compound & space group & case & theory & remark & result \\
\hline
In$_2$NSr$_4$ & I4$_1$/amd & point defect B$_{\mathrm{N}}$, 1 in 4 & DFT (LDA) & doubtful: a missing or small moment may come from starting with too little spin, or none & density of states within about 0.4 eV of the Fermi level 0.664 states/eV per atom \\
HfZr3O & Pm-3m & - & DFT-r2SCAN & - & density of states within about 0.4 eV of the Fermi level 0.754 states/eV per atom; shear modulus (Hill average) 74.50 GPa; Young's modulus (Hill average) 188.9 GPa; elastic constant C11 208.9 GPa; elastic constant C12 98.75 GPa; elastic constant C44 91.21 GPa \\
Cu$_2$TeY$_2$ & P$\bar{6}$m2 & - & DFT-PBEsol & - & density of states within about 0.4 eV of the Fermi level 0.653 states/eV per atom \\
CaIn$_6$Y & P4/mmm & point defect Hf$_{\mathrm{Y}}$, 1 in 4 & vdW-DF-cx & - & density of states within about 0.4 eV of the Fermi level 0.465 states/eV per atom \\
CoNi3Si4 & R3 & - & GAM & - & density of states within about 0.4 eV of the Fermi level 0.312 states/eV per atom \\
CrMn$_4$W & F$\bar{4}$3m & - & TM & - & density of states within about 0.4 eV of the Fermi level 1.342 states/eV per atom \\
C$_8$Si$_7$Ta & Cm & - & DFT-r2SCAN & - & density of states within about 0.4 eV of the Fermi level 0.145 states/eV per atom \\
Ca$_2$CuPt$_3$ & R$\bar{3}$m & point defect Mn$_{\mathrm{Cu}}$, 1 in 4 & HISS & - & density of states within about 0.4 eV of the Fermi level 0.347 states/eV per atom; spin polarisation near the Fermi level 1.16 %; net spin moment of the cell 4.693 μB; largest spin moment on one atom 4.415 μB \\
La2Pd4ZnAl3 & C222 & Ga substituting for Al (4-fold site), 1 in 9 & DFT-HSE06 & doubtful: it relaxed to a cell whose proportions differ from the given one's by over 8% & density of states within about 0.4 eV of the Fermi level 0.454 states/eV per atom \\
LaTiSnO6 & I-4 & - & SCAN & - & density of states within about 0.4 eV of the Fermi level 0.663 states/eV per atom \\
AgAu$_4$Ge$_3$La$_2$ & P$\bar{4}$m2 & point defect V$_{\mathrm{Ge}}^{×}$ (5-fold site), 30-atom cell & HISS & - & density of states within about 0.4 eV of the Fermi level 0.339 states/eV per atom \\
Cu2Cr3TaS8 & R-3m & Cd substituting for Cr, 1 in 6 & BEEF-vdW & not the ground state & density of states within about 0.4 eV of the Fermi level 0.364 states/eV per atom; spin polarisation near the Fermi level 57.65 %; net spin moment of the cell 14.1 μB; largest spin moment on one atom 2.870 μB \\
LaO$_2$SbY & I4mm & - & MVS & - & density of states within about 0.4 eV of the Fermi level 0.156 states/eV per atom \\
BaO$_6$Ta$_4$ & P4/mmm & point defect Sr$_{\mathrm{Ba}}$, 1 in 4 & r²SCAN+rVV10+SOC & - & density of states within about 0.4 eV of the Fermi level 0.181 states/eV per atom \\
ScCoBN & P4/nmm & Bi substituting for Sc, 1 in 8 & DFT-r2SCAN & - & density of states within about 0.4 eV of the Fermi level 0.315 states/eV per atom \\
AsMg$_8$N$_2$Sb$_3$ & Amm2 & - & DFT-HSE06 & - & density of states within about 0.4 eV of the Fermi level 0.336 states/eV per atom \\